DFT results

Within RPBE, interstitial H hopping along the (101) twin boundary in C54-type TiSi2 (lattice parameters labelled so that a < b < c) (remark: not checked against measurements) is found to have a segregation energy from the same defect in bulk TiSi2 (negative if bound) of 0.06 eV.